Compound	Symmetry	Functional	Energy above hull (E_hull) [meV/atom]	Theoretical density [g/cm³]
trigonal NaPuVBr6	P-31c	r²SCAN+U	17	4.69